First-principles data

When a single Ta adatom on Cu(110) under 3% of biaxial compression is calculated with transition-state theory on PBEsol with r2SCAN+rVV10's prefactor (remark: not checked against measurements; the adatom is metastable, as it's lower once it enters or rearranges the surface; the adatom is partly embedded, or the surface buckles under it), the rate per path of hopping in the second easiest direction (25 °C) is 7.7e-36 s⁻¹, the rate per path of hopping in the second easiest direction (100 °C) is 3.2e-26 s⁻¹, the rate per path of hopping in the second easiest direction (250 °C) is 2.9e-15 s⁻¹ and the rate per path of hopping in the second easiest direction (400 °C) is 3.4e-09 s⁻¹.

When a single H atom adsorbed on Mo(211) is calculated with transition-state theory on RPBE with r2SCAN+rVV10's prefactor (remark: the same calculation in r2SCAN+rVV10 missed its lab check on barriers), the rate per path of hopping in the second easiest direction (25 °C) is 230000 s⁻¹, the rate per path of hopping in the second easiest direction (100 °C) is 8.1e+06 s⁻¹, the rate per path of hopping in the second easiest direction (250 °C) is 4.8e+08 s⁻¹ and the rate per path of hopping in the second easiest direction (400 °C) is 4.7e+09 s⁻¹.

We ran transition-state theory on rev-vdW-DF2 on Bi/c-TaN(100) (single adatom, clean distorted surface) (remark: the same calculation in r2SCAN+rVV10 missed its lab check on barriers; a soft, vacancy-free slab, unlike the real crystal) and found that its rate per path of hopping in the second easiest direction (25 °C) is 6800 s⁻¹, its rate per path of hopping in the second easiest direction (100 °C) is 290000 s⁻¹, its rate per path of hopping in the second easiest direction (250 °C) is 2.1e+07 s⁻¹ and its rate per path of hopping in the second easiest direction (400 °C) is 2.3e+08 s⁻¹.

When a single Bi adatom on clean AlN(10-10) is calculated with transition-state theory on HSE06//r2SCAN+rVV10 with r2SCAN+rVV10's prefactor (remark: the same calculation in r2SCAN+rVV10 missed its lab check on barriers; assumes that the spin changes freely along the path), the rate per path of hopping in the second easiest direction (25 °C) is 2.5e-11 s⁻¹, the rate per path of hopping in the second easiest direction (100 °C) is 1.4e-06 s⁻¹, the rate per path of hopping in the second easiest direction (250 °C) is 0.34 s⁻¹ and the rate per path of hopping in the second easiest direction (400 °C) is 340 s⁻¹.

We ran transition-state theory on r2SCAN+rVV10 with rev-vdW-DF2's prefactor on a single Al adatom on bare RuO2(110) (remark: this method missed its lab check on barriers; the slab's magnetism may be an artefact) and found that its rate per path of hopping in the second easiest direction (25 °C) is 2.8e-17 s⁻¹, its rate per path of hopping in the second easiest direction (100 °C) is 2.7e-11 s⁻¹, its rate per path of hopping in the second easiest direction (250 °C) is 0.00018 s⁻¹ and its rate per path of hopping in the second easiest direction (400 °C) is 1.1 s⁻¹.